{"compound": "FeV2S4", "space_group": "C2/m, #12", "method": "PBEsol", "V/N [A^3/atom]": 13.6}